Task: estimate the r²SCAN result for the (11-20) surface of CNNbTa (#156) (7.4 Å thick).
Answer: work function 4.3 eV

Q: What does LAK give for a tellurium dopant on a bromine site in caesium silver bismuth bromide (#139) (1-in-18 replacement)?
A: The net spin moment of the cell is 1 μB and the largest spin moment on one atom is 0.458 μB.

Q: What does r²SCAN give for Br substituting for O in NiAs-type BaO (P63/mmc) (2.78% Br)?
A: The lattice constant a is 3.810 Å, the lattice constant c is 6.669 Å, the mean distance from the doped site to its 6 nearest neighbours is 3.061 Å and the change in volume per atom is 2.047 %.

Q: What does HSE give for the (010) surface of Co8Fe2MnNi (#35) (5.2 Å thick) (remark: doubtful: it includes the strain energy of another functional's geometry)?
A: The surface energy is 1.5 J/m2.

Q: What does GGA-PBEsol give for Mg8SSe5Sn2Te4 (#6) (remark: doubtful)?
A: The mean electron effective mass is 0.25 m_e.

Q: What does r²SCAN+D3(BJ) give for a titanium dopant on an indium site in bismuth indate (#62) (1-in-8 replacement)?
A: The calculated gap between filled and empty levels is 0.792 eV.

Q: What does r²SCAN+rVV10 give for the (100) surface of Al3Pt (#62) (10.2 Å thick)?
A: The work function is 4.4 eV.

Q: What does rev-vdW-DF2 give for an indium dopant on a molybdenum site in MoS2Te2Ti (#187) (1-in-4 replacement)?
A: The density of states within about 0.4 eV of the Fermi level is 0.712 states/eV per atom.

Q: What does HISS give for the (110) surface of antifluorite Mg2Ge (Fm-3m) (13.5 Å film)?
A: The electron affinity is 3.2 eV.

Task: estimate the r²SCAN result for Sn4S5 (I4/m).
Answer: formation energy -0.4 eV/atom

Task: estimate the LDA result for the (001) surface of Ti3Zn2N (P4132) (10.1 Å film).
Answer: density of states within about 0.2 eV of the Fermi level 1.074 states/eV per atom

Q: What does LDA give for the (001) surface of GePtZr (#62) (7.7 Å thick) (remark: doubtful: it includes the strain energy of another functional's geometry)?
A: The surface energy is 2.5 J/m2.